First-principles data

When Au$_7$Zn$_3$Ga (C2/m) is calculated with r²SCAN, the Fermi-level density of states g(E$_F$) in the presence of SOC is 0.27 per eV per atom.